DFT results

| Compound | Symmetry | System | Method | Result | experiment |
|---|---|---|---|---|---|
| wurtzite InAs | - | - | DFT (PBEsol) | G$_H$ 25.57 GPa; Young's modulus (Voigt–Reuss–Hill average) 66.47 GPa; elastic tensor component C$_{11}$ 92.32 GPa; elastic tensor component C$_{12}$ 41.65 GPa; elastic tensor component C$_{13}$ 30.61 GPa; elastic tensor component C$_{33}$ 107.9 GPa | InAs (F-43m): shear modulus 30.5 GPa (isotropic average), Young's modulus 74 GPa |
| BaPbZr2O6 | Pmm2 | -3% biaxial strain in the (001) plane | HSE06@PBE | computed E$_g$^dir 5.158 eV | - |